Zr3N2 (R-3c), +3.6% shear strain between [0001] and [1-100] by DFT-PBE -> density of states within about 0.2 eV of the Fermi level 0.431 states/eV per atom, energy relative to the unstrained cell 6.840 meV/atom, shear stress 4.138 GPa
cubic GePb (F$\bar{4}$3m) by r2SCAN+rVV10 -> density of states within about 0.2 eV of the Fermi level 0.141 states/eV per atom
CoO$_2$, 2D slab, +3.2% in-plane uniaxial strain perpendicular to the shortest lattice vector by DFT (LDA) -> density of states within about 0.2 eV of the Fermi level 0.805 states/eV per atom
beta-AlCo by SCAN -> density of states within about 0.2 eV of the Fermi level 0.339 states/eV per atom, mean Fermi velocity 2.909 10⁵ m/s